Simulation summary

Q: What does r2SCAN give for Fe2P-type Pt2Ge (space group P-62m)?
A: The DOS within ~0.2 eV of E_F is 0.210 states/eV per atom.

Q: What does r²SCAN+D3(BJ) give for a sheet of In2SeS (space group R3m) (2 layers) (remark: doubtful)?
A: The ionization potential is 5.99 eV.

Q: What does PBEsol give for a neutral zinc vacancy defect in rhombohedral MgZnO2 (space group R-3m, rhombohedral) (-3% biaxial strain in the (0001) plane (cubic {111}), 28-atom supercell, referenced to the pure elements)?
A: The defect formation enthalpy ΔH_f is 4.76 eV.

Q: What does PET-OMat-S (machine-learned potential) give for the (110) surface plane of antifluorite Na2Se (film thickness 4.8 Å)?
A: The surface energy is 0.29 J m⁻².

Task: estimate the r2SCAN result for lead replacing tantalum in trigonal TaNbWP3 (space group P3m1, trigonal) (1 of 4 replaced).
Answer: DOS within ~0.4 eV of E_F 0.421 states/eV per atom

Task: estimate the PET-OMAD-S (machine-learned potential) result for a neutral rhodium vacancy defect in cubic LiRhAl2 (space group Fm-3m, cubic) (32-atom simulation cell, with respect to the elemental phases).
Answer: defect formation enthalpy ΔH_f 2.92 eV

Task: estimate the PBEsol result for orthorhombic GeSi2O6 (space group C222, orthorhombic) (remark: doubtful).
Answer: orientationally averaged effective hole mass (harmonic average) 2.829 m₀

Task: estimate the LDA result for K2TaNbO6 (space group P4/mmm).
Answer: E_form -3.09 eV/atom